Computed values

ZrMoS2Te2 [P-6m2]
functional: HSE06 hybrid DFT
remark: doubtful: it includes the strain energy of another functional's geometry
formation energy: -0.7 eV/atom

ZnHgSi₂P₄ [I4̄]
functional: HSE06 hybrid DFT
remark: doubtful: it includes the strain energy of another functional's geometry
formation energy: -0.3 eV/atom